Computed values

According to r2SCAN, Ti5Zr [Cmmm] has a volume per atom of 18.2 Å³ per atom.
At the HSE06 level, AgCuGa2O4 [P-6m2] (-2.4% (0001) biaxial strain) shows a volume per atom of 11.1 Å³ per atom.
At the LDA level, ReS5TeW2 [Cm] shows a volume per atom of 18.4 Å³ per atom.
According to HSE06, GaHf2Sb3 [P-4m2] (pressurized to 3 GPa) has a volume per atom of 21.4 Å³ per atom.
According to WC, Al2AsBP2 [P3m1] has a volume per atom of 18.2 Å³ per atom.
According to MS2, ordered Sc0.25In0.25Al0.5N [P2/m] has a volume per atom of 10.1 Å³ per atom.
According to HISS, W2Rh [Fd-3m] has a volume per atom of 15.8 Å³ per atom.
According to r2SCAN, ZnSiPSb [Cc] (-0.75% biaxial strain in the (001) plane) has a volume per atom of 22.6 Å³ per atom.